We ran TM on MgAg2SiSe4 (I-42m) and found that its volume per atom is 24.7 Å³ per atom.